Computed values

The (100) surface of MgTl2Cl4 [C2/m] (11.6 Å film) was studied in DFT-HSE06, where its calculated lowest direct bandgap equals 4.554 eV. monoclinic YHSe2 [P21/m] was studied in N12-SX, where its calculated lowest direct bandgap equals 2.998 eV.